We ran PET-OMat-S (machine-learned potential) on C1 Ge5 Pb2 Si4 (space group R3) and found that its elastic stiffness constant C<sub>44</sub> is 4.19 GPa, its frequency of the highest optical mode at Γ in the computed cell is 771.5 1/cm, its polycrystalline Poisson's ratio ν (Hill average) is 0.427, its longitudinal acoustic velocity (polycrystalline average) is 3.352 km/s, its speed of sound (shear waves, polycrystal) is 1.198 km/s and its Debye characteristic temperature from elastic data is 145.8 K.
We ran MACE-MPA-0 (machine-learned potential) on Al3 Co1 Rh2 (space group P4/mmm) and found that its elastic stiffness constant C<sub>44</sub> is 120.1 GPa, its polycrystalline Poisson's ratio ν (Hill average) is 0.272, its longitudinal acoustic velocity (polycrystalline average) is 6.829 km/s, its speed of sound (shear waves, polycrystal) is 3.820 km/s and its Debye characteristic temperature from elastic data is 539.7 K.
When Ag1 Ga6 Sr1 (space group P4/mmm) is calculated with PET-OMAD-S (machine-learned potential), the elastic stiffness constant C<sub>44</sub> is 21.89 GPa, the frequency of the highest optical mode at Γ in the computed cell is 224.9 1/cm, the polycrystalline Poisson's ratio ν (Hill average) is 0.350, the longitudinal acoustic velocity (polycrystalline average) is 3.590 km/s, the speed of sound (shear waves, polycrystal) is 1.724 km/s and the Debye characteristic temperature from elastic data is 212.8 K.
When C5 Mo1 Ti4 (space group R-3m) is calculated with SevenNet-0 (machine-learned potential), the elastic stiffness constant C<sub>44</sub> is 155.6 GPa and the polycrystalline Poisson's ratio ν (Hill average) is 0.296.
When Al3 Pt4 Sc1 (space group R-3m) is calculated with MACE-MPA-0 (machine-learned potential), the elastic stiffness constant C<sub>44</sub> is 32.89 GPa, the polycrystalline Poisson's ratio ν (Hill average) is 0.389, the longitudinal acoustic velocity (polycrystalline average) is 4.056 km/s, the speed of sound (shear waves, polycrystal) is 1.726 km/s and the Debye characteristic temperature from elastic data is 231.8 K.
We ran SevenNet-l3i5 (machine-learned potential) on Al3 Cu1 Ru2 (space group P4/nmm) and found that its elastic stiffness constant C<sub>44</sub> is 55.17 GPa, its polycrystalline Poisson's ratio ν (Hill average) is 0.365, its longitudinal acoustic velocity (polycrystalline average) is 5.822 km/s, its speed of sound (shear waves, polycrystal) is 2.681 km/s and its Debye characteristic temperature from elastic data is 377.8 K.
We ran PET-OMAD-S (machine-learned potential) on Pd4 Si1 (space group P4/nbm) and found that its elastic stiffness constant C<sub>44</sub> is 33.09 GPa, its polycrystalline Poisson's ratio ν (Hill average) is 0.380, its longitudinal acoustic velocity (polycrystalline average) is 4.885 km/s, its speed of sound (shear waves, polycrystal) is 2.151 km/s and its Debye characteristic temperature from elastic data is 295.3 K. In experiments on Pd4 Si1 (amorphous), the Poisson's ratio is 0.416 (293 K).
We ran MACE-MPA-0+D3(BJ) (machine-learned potential) on ordered Rb<sub>2</sub>S<sub>0.5</sub>Te<sub>0.5</sub> (space group R-3m) and found that its elastic stiffness constant C<sub>44</sub> is 7.14 GPa, its polycrystalline Poisson's ratio ν (Hill average) is 0.328, its longitudinal acoustic velocity (polycrystalline average) is 2.708 km/s, its speed of sound (shear waves, polycrystal) is 1.370 km/s and its Debye characteristic temperature from elastic data is 129.5 K.
We ran Stillinger-Weber (force field) on ordered ZnS<sub>0.8</sub>Te<sub>0.2</sub> (space group I-4) and found that its elastic stiffness constant C<sub>44</sub> is 34.18 GPa, its polycrystalline Poisson's ratio ν (Hill average) is 0.329, its longitudinal acoustic velocity (polycrystalline average) is 5.122 km/s, its speed of sound (shear waves, polycrystal) is 2.585 km/s and its Debye characteristic temperature from elastic data is 309.7 K.
We ran PET-OMat-S (machine-learned potential) on As1 Ni1 O4 (space group I4<sub>1</sub>md) (remark: doubtful: the cell is unstable against strain in DFT) and found that its elastic stiffness constant C<sub>44</sub> is 93.75 GPa, its polycrystalline Poisson's ratio ν (Hill average) is 0.245, its longitudinal acoustic velocity (polycrystalline average) is 7.009 km/s, its speed of sound (shear waves, polycrystal) is 4.075 km/s and its Debye characteristic temperature from elastic data is 627.6 K.
We ran PET-MAD-S 1.6 (machine-learned potential) on Ra2GeO4 (space group I4/mmm) and found that its elastic stiffness constant C<sub>44</sub> is 35.14 GPa, its polycrystalline Poisson's ratio ν (Hill average) is 0.255, its longitudinal acoustic velocity (polycrystalline average) is 4.081 km/s, its speed of sound (shear waves, polycrystal) is 2.341 km/s and its Debye characteristic temperature from elastic data is 307.0 K.
When Al2 Cu1 Mo1 (space group P4/mmm) is calculated with PET-OMat-S (machine-learned potential), the elastic stiffness constant C<sub>44</sub> is 101.7 GPa and the polycrystalline Poisson's ratio ν (Hill average) is 0.281.